Formula, Symmetry, Method, E_form [eV atom⁻¹]
monoclinic Pd₂Rh₃Ni₈H₅, "C2/m, #12", DFT (r2SCAN), 0.07